First-principles data

formula, space group, system, theory, elastic stiffness constant C33 [GPa], elastic stiffness constant C44 [GPa], ν (Hill average), longitudinal wave velocity of the polycrystalline aggregate [km s⁻¹], transverse sound velocity vt of the polycrystalline aggregate [km s⁻¹], Debye temperature from elastic constants [K]
tetragonal ZrOS, P4/nmm, -, r2SCAN meta-GGA, 287.6, 96.23, 0.278, 7.378, 4.090, 565.8
TiSn₂O₆, P3̄1m, on the lattice of ZrSn2O6, r2SCAN meta-GGA, 209.9, 114.0, 0.233, 6.919, 4.081, 583.7
BeAg₂PbS₄, I4̄2m, -, GGA-PBEsol, 89.50, 26.04, 0.380, 4.022, 1.770, 214.8
Ba₂IrO₄, I4/mmm, on the lattice of Sr2IrO4, GGA-PBEsol, 406.1, 30.76, 0.364, 5.651, 2.610, 366.9
HfAlS₂, R3̄m, -, GGA-PBEsol, 174.6, 23.57, 0.190, 4.181, 2.586, 313.8
CsAgGeF₆, P312, -, PBEsol+D3, 21.78, 15.72, 0.364, 3.123, 1.444, 182.6
MgCoGe, P4/nmm, -, HSE06 hybrid DFT, 167.0, 24.22, 0.297, 5.379, 2.888, 388.0
LiMg₂AlSe₄, I4̄, -, HSE06 hybrid DFT, 60.08, 25.47, 0.316, 4.578, 2.376, 272.0
ordered Mg₀.₄Cd₀.₆S, I4̄m2, on the lattice of Mg2Cd3Se5, r2SCAN meta-GGA, 48.32, 27.04, 0.237, 4.248, 2.493, 271.6
RbInBiH, P3m1, -, r2SCAN+rVV10, 21.99, 14.80, 0.239, 2.691, 1.575, 166.8
InAlO₃, R3c, -, r2SCAN meta-GGA, 266.5, 100.1, 0.259, 7.370, 4.204, 641.8
Ca4SbAsBr2, I-4m2, -, GGA-PBEsol, 37.32, 16.33, 0.238, 3.999, 2.345, 252.8
ScTiHfN, P-3m1, -, r2SCAN meta-GGA, 238.0, 40.21, 0.299, 5.269, 2.822, 372.1
CaCuZnGe₂, I4̄m2, -, GGA-PBEsol, 162.5, 45.20, 0.254, 4.869, 2.795, 355.2
Ca2In, P-62m, on the lattice of Sr2In, HSE12, 18.71, 15.03, 0.114, 3.240, 2.138, 202.5
GaB₂NSb₂, P3m1, -, r2SCAN meta-GGA, 255.0, 61.23, 0.214, 5.827, 3.514, 456.9